First-principles data

With DFT-LDA, we obtain for rhombohedral ZnHgS2 (R3m, no. 160) an average volume per atom of 21.6 Å^3/atom.

Calculations on GaGe3 (Fm-3m) with r2SCAN meta-GGA yield an average volume per atom of 18.5 Å^3/atom.